First-principles data

r2SCAN run on TaW3 (space group Immm), interstitial Co finished: relaxation volume of one Co interstitial = 19.0 Å^3, difference in total cell magnetic moment (with minus without one interstitial Co atom) = 0.00 μB
r2SCAN run on monoclinic Gd7YMo12O48 (space group Cm, no. 8) (remark: the magnetic order is undecided) finished: net magnetization = 0.10 μB/atom